{"formula": "PbSb2O6", "sg": "P-31m", "case": "+0.75% uniaxial strain along [1-100]", "xc": "DFT-PBEsol", "electron effective mass [m_e]": 0.40}
{"formula": "triclinic C16H2Br2F10N4", "sg": "P-1", "case": "at 6 GPa", "xc": "HISS", "electron effective mass [m_e]": 2.74}
{"formula": "monoclinic C10H10I4N2Zn", "sg": "P2_1/c", "xc": "HSE06+D3(BJ)", "remark": "doubtful: the cell isn't fully relaxed", "electron effective mass [m_e]": 4.60}
{"formula": "CaSnO3", "sg": "R-3", "case": "-3% biaxial strain in the (0001) plane", "xc": "DFT-r2SCAN", "electron effective mass [m_e]": 0.40}
{"formula": "triclinic Zr2Mo3WO16", "sg": "P1", "case": "-0.5% biaxial strain in the (001) plane", "xc": "DFT-PBEsol", "remark": "doubtful", "electron effective mass [m_e]": 1.85}
{"formula": "orthorhombic GeH3Cl", "sg": "Cmc2_1", "case": "+2% biaxial strain in the (001) plane, other dimensions held", "xc": "HSE06+D3", "electron effective mass [m_e]": 0.59}
{"formula": "tetragonal Sr3NiN2O", "sg": "P4/mmm", "case": "+1.5% biaxial strain in the (001) plane", "xc": "DFT-r2SCAN", "remark": "doubtful", "electron effective mass [m_e]": 2.96}
{"formula": "Sr4SeTe3", "sg": "Cmmm", "case": "+1.2% uniaxial strain along [100]", "xc": "BLYP+D3", "remark": "doubtful", "electron effective mass [m_e]": 0.33}
{"formula": "orthorhombic Ba2C3", "sg": "Pnnm", "xc": "DFT (LDA)", "electron effective mass [m_e]": 0.86}
{"formula": "monoclinic C3H5AuClN", "sg": "P2_1/m", "case": "at 4 GPa", "xc": "HSE06+D3", "electron effective mass [m_e]": 1.61}
{"formula": "hexagonal Ga2ScB3N6", "sg": "P-62m", "xc": "SOGGA", "remark": "doubtful: the result may owe much to the strain of another method's geometry", "electron effective mass [m_e]": 0.44}
{"formula": "tetragonal Mg2Hg2ZnTe5", "sg": "I-4m2", "case": "+2% biaxial strain in the (001) plane, other dimensions held", "xc": "OFR2", "electron effective mass [m_e]": 0.08}
{"formula": "Cu2ScInO4", "sg": "R-3m", "xc": "DFT-PBEsol", "electron effective mass [m_e]": 0.61}
{"formula": "tetragonal CTe2", "sg": "P4_2/mnm", "xc": "optPBE-vdW", "electron effective mass [m_e]": 0.76}
{"formula": "monoclinic Ca2Ti2SnO8", "sg": "C2/m", "case": "+3% uniaxial strain along [001]", "xc": "DFT-HSE06", "remark": "doubtful", "electron effective mass [m_e]": 1.93}
{"formula": "rhombohedral Ba2AuN", "sg": "R3m", "xc": "DFT-r2SCAN", "electron effective mass [m_e]": 0.44}
{"formula": "monoclinic In3GaP4O16", "sg": "C2", "xc": "MS2", "electron effective mass [m_e]": 0.30}
{"formula": "tetragonal Ge", "sg": "P4_32_12", "case": "+1% biaxial strain in the (001) plane, other dimensions held", "xc": "GFN1-xTB (tight binding)", "electron effective mass [m_e]": 0.10, "observed": "unstrained Ge (Fd-3m): electron mass 1.64 m_e (heavy electrons (larger of two masses))"}
{"formula": "trigonal BaRhO6Br", "sg": "P312", "xc": "DFT-r2SCAN", "remark": "doubtful: two programs disagree under PBEsol", "electron effective mass [m_e]": 2.02}
{"formula": "tetragonal Ca4Zr3O10", "sg": "I4/mmm", "case": "at 4 GPa", "xc": "DFT-PBEsol", "electron effective mass [m_e]": 0.51}
{"formula": "cubic NaCaCoH6", "sg": "F-43m", "case": "on the lattice of NaSrCoH6", "xc": "DFT-r2SCAN", "electron effective mass [m_e]": 0.73}
{"formula": "C10H8Cl2F2N2Pt", "sg": "P-1", "xc": "HSE06+D3(BJ)", "electron effective mass [m_e]": 3.14}
{"formula": "InAl4As4Sb", "sg": "R3m", "case": "+1% biaxial strain in the (0001) plane, other dimensions held", "xc": "SCAN", "electron effective mass [m_e]": 0.09}
{"formula": "monoclinic KTiSe2", "sg": "C2/c", "xc": "DFT-r2SCAN", "remark": "doubtful", "electron effective mass [m_e]": 1.95}